## Heusler AlPd2Zr
DFT (PBEsol) results
formation energy per atom: -0.82 eV/atom

## BiPSTe2 (P2/m, No. 10)
rVV10 results
remark: without LO-TO splitting
highest optical phonon frequency at Γ: 251 1/cm

## CdF6Ga (R-3, No. 148)
PET-MAD-S 1.6 (machine-learned potential) results
remark: without LO-TO splitting
highest optical phonon frequency at Γ: 517 1/cm

## AgCa10Cu (I4/mmm, No. 139), -1.2% biaxial strain parallel to (110)
r2SCAN+rVV10 results
atomic volume: 35.0 Å³ per atom

## PdPt2Sb2 (R-3m, No. 166)
hybrid DFT (HSE06) results
frequency of the lowest Γ-point optical mode (negative values denote imaginary frequencies): 69.14 1/cm

## Ba2C2Te (C2/m, No. 12)
HISS results
bulk modulus: 36 GPa

## AlB2InN4 (Pm, No. 6)
GW (G₀W₀@r2SCAN) results
theoretical E_gap: 3.56 eV

## CdPb2S3 (Immm, No. 71), +4.5% biaxial strain parallel to (001)
optB88-vdW results
frequency of the lowest Γ-point optical mode (negative values denote imaginary frequencies): -86.62 1/cm

## cubic inverse perovskite Ba3NSn
PET-OMAD-S (machine-learned potential) results
arithmetic mean of the Voigt and Reuss shear moduli: 14.14 GPa
Young's modulus (Voigt–Reuss–Hill average): 37.18 GPa
C11: 46.04 GPa
C12: 27.21 GPa
C44: 18.57 GPa
VRH Poisson's ratio: 0.315

## LaTaAs (P4/nmm)
DFT (r2SCAN) results
remark: doubtful
density of states N(E) averaged over approximately E_F ± 0.2 eV: 0.802 states/eV per atom

## CdGaInS2Te2 (P1, No. 1), in the unit cell of ZnInGaTe2S2
DFT (r2SCAN) results
total (electronic + ionic) dielectric constant: 10.7

## PW3 (Pm-3n, No. 223)
hybrid DFT (HSE06) results
formation energy per atom: 0.26 eV/atom

## PbCdSnS3 (P3m1), +0.75% biaxial strain in the (0001) plane
DFT (r2SCAN) results
remark: without LO-TO splitting
highest optical phonon frequency at Γ: 246 1/cm

## Pb5SnS4Se2 (P-3m1), +1.2% biaxial strain in the (11-20) plane
DFT (r2SCAN) results
lattice strain Δd/d_0 of the (11-20) planes: -0.892 %

## NbSeTe3W (P3m1, No. 156)
rVV10 results
formation energy per atom: -0.28 eV/atom

## Pb2HgSnTe4 (P4mm)
TPSS results
density of states N(E) averaged over approximately E_F ± 0.2 eV: 0.310 states/eV per atom